DFT results

Q: What does r²SCAN+U give for MoNaO2 [R-3m, rhombohedral]?
A: The magnetization M is 0.00 μB/atom.

Task: estimate the r²SCAN+rVV10 result for Zn2IrSb [P63cm, hexagonal].
Answer: ΔHf -0.09 eV/atom